DFT results

At the Meep, on r2SCAN+U with the gap of HSE06 level, rhombohedral LaCuO$_3$ (gap: HSE06, wavelength: 400, period: 110, width: 33, height: 164) shows a wire-grid polarizer extinction ratio at 400 nm of 27.8 dB and a transmission of the wire grid at 400 nm of 66 %.